harmonic transition-state theory on r²SCAN+rVV10//rev-vdW-DF2 run on reaction Si2H6* → 2 SiH3* on Ni/Si-terminated NiSi(111) precovered with 1.9 dmap per nm², 1.54 nm² cell, dmap: 1-dimethylamino-2-propoxide (remark: the same calculation in rev-vdW-DF2 missed its lab check on clean surfaces' barriers; the layer has a lower arrangement that the search missed) finished: base-10 logarithm of the per-site reverse rate constant in s⁻¹ at 300 °C and unit coverages = -5.4, base-10 logarithm of the reaction probability per incident gas molecule at 300 °C, if not blocked by the layer = -3.6
harmonic transition-state theory on optB88-vdW//rev-vdW-DF2 run on the reaction C2H4* → 2 CH2* on Si-terminated PtSi(011) (axes b < a < c) precovered with 15.8 Si per nm², 1.58 nm² cell (remark: the same calculation in rev-vdW-DF2 missed its lab check on clean surfaces' barriers; the barrier may be too high, as the path starts above the reactants' lowest state; the surface itself rearranges; the search may have missed a lower arrangement of the layer) finished: base-10 logarithm of the per-site reverse rate constant in s⁻¹ at 300 °C and unit coverages = -5.7, log10 of the reaction probability per incident gas molecule at 300 °C = -8.3
harmonic transition-state theory on rev-vdW-DF2 run on dissociation of adsorbed N₂O into adsorbed N₂ and O on CO-precovered Mo(110) (10.7 CO per nm²), cell cross-section 1.12 nm^2 (remark: this method missed its lab check on clean surfaces' barriers; the layer rearranges into a higher form than its reference, and a lower one may exist) finished: base-10 logarithm of the per-site reverse rate constant in s⁻¹ at 300 °C and unit coverages = -11.4
harmonic transition-state theory on r²SCAN+rVV10//rev-vdW-DF2 run on the reaction SiI3OC(CH3)(CHC(CH3)(O))* → acac* + SiI3* on Co/Si-terminated CoSi2(110), acac: acetylacetonate (remark: the same calculation in rev-vdW-DF2 missed its lab check on barriers; a lower path, on which other bonds change too, may exist) finished: base-10 logarithm of the per-site reverse rate constant in s⁻¹ at 300 °C and unit coverages = -3.6, log10 of the reaction probability per incident gas molecule at 300 °C = 0.0
harmonic transition-state theory on optB88-vdW//rev-vdW-DF2 run on the reaction SiH2Cl2* → SiHCl2* + H* on Si-terminated IrSi(011) (axes b < a < c) precovered with 7.6 Si per nm², 1.57 nm² cell (remark: the same calculation in rev-vdW-DF2 missed its lab check on clean surfaces' barriers; a pose with a barely broken bond is lower; an adsorbed state may be short-lived) finished: base-10 logarithm of the per-site reverse rate constant in s⁻¹ at 300 °C and unit coverages = 2.2
harmonic transition-state theory on RPBE//rev-vdW-DF2 run on dissociation of adsorbed N₂O into adsorbed NO and N on C₂H₅-precovered Ru(0001) (4.9 C₂H₅ per nm²), cell cross-section 1.02 nm^2 (remark: the layer has a lower arrangement that the search missed; the layer rearranges into a higher form than its reference, and a lower one may exist; the search may have missed a lower arrangement of the layer) finished: base-10 logarithm of the per-site reverse rate constant in s⁻¹ at 300 °C and unit coverages = -6.2
harmonic transition-state theory on rev-vdW-DF2 run on Si₂H₆* scission to SiH₃SiH₂* + H* over Ni-terminated δ-phase Ni₂Si (100) (lattice axes b < a < c) carrying 2.9 preadsorbed PF₃ per nm², cell cross-section 1.05 nm^2 (remark: this method missed its lab check on clean surfaces' barriers; the layer rearranges into a higher form than its reference, and a lower one may exist) finished: base-10 logarithm of the per-site reverse rate constant in s⁻¹ at 300 °C and unit coverages = 11.4, base-10 logarithm of the reaction probability per incident gas molecule at 300 °C, if not blocked by the layer = 0.0
harmonic transition-state theory on RPBE//rev-vdW-DF2 run on SiBr₃I(a) → SiBr₂I(a) + Br(a) on the Si-terminated (110) face of Mo₅Si₃ (remark: DFT didn't follow the whole path) finished: base-10 logarithm of the per-site reverse rate constant in s⁻¹ at 300 °C and unit coverages = 2.2, log10 of the reaction probability per incident gas molecule at 300 °C = -9.6
harmonic transition-state theory on r²SCAN+rVV10//rev-vdW-DF2 run on Al(C₂H₅)₃F(a) → Al(C₂H₅)₃(a) + F(a) on RuAl(110)-Al/Ru (remark: the same calculation in rev-vdW-DF2 missed its lab check on barriers; the slab's lower magnetic state isn't used) finished: base-10 logarithm of the per-site reverse rate constant in s⁻¹ at 300 °C and unit coverages = 12.1
harmonic transition-state theory on RPBE//rev-vdW-DF2 run on the reaction CH3OH* → CH2OH* + H* on Rh(111) precovered with 11.9 F per nm², 1.01 nm² cell (remark: includes a transfer of charge that depends on the cell, and is probably overstated; the barrier may be too high, as the path starts above the reactants' lowest state; only an estimate, as no saddle converged) finished: base-10 logarithm of the per-site reverse rate constant in s⁻¹ at 300 °C and unit coverages = -2.4
harmonic transition-state theory on rev-vdW-DF2 run on Si₂H₆* → 2 SiH₃* on Si-terminated tetragonal WSi₂(112) with 18.5 W/nm² preadsorbed, cell cross-section 1.24 nm^2 (remark: this method missed its lab check on clean surfaces' barriers; an adsorbed state may be short-lived; the layer is metastable; only an estimate, as no saddle converged; may be too fast, as any rise to the separated fragments isn't counted; a reactant or product has no intact minimum) finished: base-10 logarithm of the per-site reverse rate constant in s⁻¹ at 300 °C and unit coverages = -2.0
harmonic transition-state theory on optB88-vdW//rev-vdW-DF2 run on reaction Al(CH3)2(Cp)* → Al(CH3)(Cp)* + CH3* on Al-terminated Ni2Al3(10-11) (remark: the same calculation in rev-vdW-DF2 missed its lab check on barriers) finished: base-10 logarithm of the per-site reverse rate constant in s⁻¹ at 300 °C and unit coverages = 7.6, log10 of the reaction probability per incident gas molecule at 300 °C = 0.0
harmonic transition-state theory on RPBE//rev-vdW-DF2 run on reaction TaH(NH2)Cp2* → Ta(NH2)Cp2* + H* on N-terminated ε-TaN(10-11) finished: base-10 logarithm of the per-site reverse rate constant in s⁻¹ at 300 °C and unit coverages = 2.9
harmonic transition-state theory on optB88-vdW//rev-vdW-DF2 run on H transfer from adsorbed H₂O₂ to adsorbed acac, giving Hacac* + OOH*, on Cu(111), Hacac: acetylacetone (enol), acac: acetylacetonate (remark: the same calculation in rev-vdW-DF2 missed its lab check on barriers) finished: base-10 logarithm of the per-site reverse rate constant in s⁻¹ at 300 °C and unit coverages = 11.9
harmonic transition-state theory on optB88-vdW//rev-vdW-DF2 run on reaction SiCl* + H* → HCl* + Si* on Si-terminated tetragonal MoSi2(112) precovered with 14.5 O per nm², cell cross-section 1.24 nm^2 (remark: the same calculation in rev-vdW-DF2 missed its lab check on clean surfaces' barriers; the surface itself rearranges; the layer rearranges into a higher form than its reference, and a lower one may exist; the layer has a lower arrangement that the search missed; the barrier may be too high, as the path starts above the reactants' lowest state; may include a further rebuilding of the surface) finished: base-10 logarithm of the per-site reverse rate constant in s⁻¹ at 300 °C and unit coverages = -5.8
harmonic transition-state theory on RPBE//rev-vdW-DF2 run on reaction Hf(MeCp)2(NH)* → Hf(MeCp)2* + NH* on Hf/N-terminated HfN(100) (remark: the barrier may be far too high, as the path may not begin at the reactant's lowest pose) finished: base-10 logarithm of the per-site reverse rate constant in s⁻¹ at 300 °C and unit coverages = 5.2
harmonic transition-state theory on r²SCAN+rVV10//rev-vdW-DF2 run on HCOOH + F → HCOO + HF reaction with all species adsorbed on Ir(100) (remark: the same calculation in rev-vdW-DF2 missed its lab check on barriers) finished: base-10 logarithm of the per-site reverse rate constant in s⁻¹ at 300 °C and unit coverages = 8.4
harmonic transition-state theory on optB88-vdW//rev-vdW-DF2 run on the reaction CHC* → CH* + C* on Si/Ti-terminated Ti5Si3(0001) (remark: the same calculation in rev-vdW-DF2 missed its lab check on barriers; the program warned about an electronic state; an adsorbed atom has sunk below the surface) finished: base-10 logarithm of the per-site reverse rate constant in s⁻¹ at 300 °C and unit coverages = -21.5
harmonic transition-state theory on rev-vdW-DF2 run on reaction Rh(C2H4)2(Cp)* → Rh(cyclo[CCHCHCHCH])(C2H4)2* + H* on Si-terminated MnP-type RhSi(011) (axes b < a < c) (remark: this method missed its lab check on barriers; an adsorbate's ring lies on the surface, and has nearly left its metal) finished: base-10 logarithm of the per-site reverse rate constant in s⁻¹ at 300 °C and unit coverages = -1.4
harmonic transition-state theory on rev-vdW-DF2 run on step Si₃H₈* + Br* -> SiH₃SiH₂SiH₂* + HBr* over Sc/Si-terminated ScSi(010), axes c < a < b (remark: this method missed its lab check on barriers; an adsorbate has partly split; no saddle, and the path may rise further) finished: base-10 logarithm of the per-site reverse rate constant in s⁻¹ at 300 °C and unit coverages = 7.9
harmonic transition-state theory on r²SCAN+rVV10//rev-vdW-DF2 run on elementary step Si₂H₆* → 2 SiH₃* on a Mo₃Si(110) slab with Si termination and 3.7 N(CH₃)₂/nm² precoverage, cell cross-section 1.35 nm^2 (remark: the same calculation in rev-vdW-DF2 missed its lab check on clean surfaces' barriers; the layer rearranges into a higher form than its reference, and a lower one may exist; the search may have missed a lower arrangement of the layer) finished: base-10 logarithm of the per-site reverse rate constant in s⁻¹ at 300 °C and unit coverages = 11.5, base-10 logarithm of the reaction probability per incident gas molecule at 300 °C, if not blocked by the layer = 0.0
harmonic transition-state theory on optB88-vdW//rev-vdW-DF2 run on the reaction AlH(CH3)2* → AlH(CH3)* + CH3* on Al/Sc-terminated Al3Sc(111) precovered with 2.5 (MeCp) per nm², 2.03 nm² cell (remark: the same calculation in rev-vdW-DF2 missed its lab check on clean surfaces' barriers; the surface itself rearranges; may include a further rebuilding of the surface) finished: base-10 logarithm of the per-site reverse rate constant in s⁻¹ at 300 °C and unit coverages = 6.9, base-10 logarithm of the reaction probability per incident gas molecule at 300 °C, if not blocked by the layer = -0.3
harmonic transition-state theory on r²SCAN+rVV10//rev-vdW-DF2 run on the reaction Zr(Cp)* + H* → Zr* + CpH* on Al-terminated D023-ZrAl3(110) (remark: the same calculation in rev-vdW-DF2 missed its lab check on barriers; only an estimate, as no saddle converged) finished: base-10 logarithm of the per-site reverse rate constant in s⁻¹ at 300 °C and unit coverages = 1.1
harmonic transition-state theory on RPBE//rev-vdW-DF2 run on the reaction SiH2I2* → SiH2I* + I* on Si-terminated NbSi2(10-12) precovered with 6.5 Br per nm², 1.53 nm² cell (remark: the surface itself rearranges; the layer rearranges into a higher form than its reference, and a lower one may exist; the barrier may be too low, as DFT didn't follow the whole path) finished: base-10 logarithm of the per-site reverse rate constant in s⁻¹ at 300 °C and unit coverages = 0.9, base-10 logarithm of the reaction probability per incident gas molecule at 300 °C, if not blocked by the layer = -30.0
harmonic transition-state theory on rev-vdW-DF2 run on reaction Ni(dmap)2* + O* → Ni(CH3N(CH3)CH2C(CH3)O)(dmap)* + OH* on Ni(111), dmap: 1-dimethylamino-2-propoxide (remark: this method missed its lab check on barriers) finished: base-10 logarithm of the per-site reverse rate constant in s⁻¹ at 300 °C and unit coverages = 1.6
harmonic transition-state theory on rev-vdW-DF2 run on dissociation of adsorbed Zn(C₂H₅)₂Br into adsorbed Zn(C₂H₅)₂ and Br on W(110) (remark: this method missed its lab check on barriers; only an estimate, as no saddle converged; a reactant or product has no intact minimum) finished: base-10 logarithm of the per-site reverse rate constant in s⁻¹ at 300 °C and unit coverages = -8.1
harmonic transition-state theory on optB88-vdW//rev-vdW-DF2 run on cleavage of adsorbed SiH₄ to adsorbed SiH₃ plus adsorbed H on Ru/Si-terminated CsCl-type RuSi(110) precovered to 2.1 tmm per nm², 0.97 nm² cell, tmm: trimethylenemethane (remark: the same calculation in rev-vdW-DF2 missed its lab check on clean surfaces' barriers) finished: base-10 logarithm of the per-site reverse rate constant in s⁻¹ at 300 °C and unit coverages = 9.4, base-10 logarithm of the reaction probability per incident gas molecule at 300 °C, if not blocked by the layer = 0.0
harmonic transition-state theory on optB88-vdW//rev-vdW-DF2 run on Si₂H₆* splitting into 2 SiH₃* on Si-terminated TaSi₂(10-12) precovered with 6.5 I per nm², cell cross-section 1.53 nm^2 (remark: the same calculation in rev-vdW-DF2 missed its lab check on clean surfaces' barriers; the surface itself rearranges; the layer rearranges into a higher form than its reference, and a lower one may exist; an adsorbed state may be short-lived; the search may have missed a lower arrangement of the layer; no saddle, and the path may rise further) finished: base-10 logarithm of the per-site reverse rate constant in s⁻¹ at 300 °C and unit coverages = 11.0
harmonic transition-state theory on optB88-vdW//rev-vdW-DF2 run on the reaction Si3H8* → SiH3SiHSiH3* + H* on Si-terminated NiSi2(111) precovered with 1.7 PF3 per nm², 1.15 nm² cell (remark: the same calculation in rev-vdW-DF2 missed its lab check on clean surfaces' barriers; an adsorbed state may be short-lived) finished: base-10 logarithm of the per-site reverse rate constant in s⁻¹ at 300 °C and unit coverages = -0.4
harmonic transition-state theory on RPBE//rev-vdW-DF2 run on the reaction AlH(CH3)2* → AlH(CH3)* + CH3* on Al-terminated θ-CuAl2(001) precovered with 2.2 hfac per nm², 1.83 nm² cell, hfac: hexafluoroacetylacetonate (remark: the layer rearranges into a lower form than its reference; the surface itself rearranges; counts from the reactant's rearranged layer; the search may have missed a lower arrangement of the layer) finished: base-10 logarithm of the per-site reverse rate constant in s⁻¹ at 300 °C and unit coverages = 3.8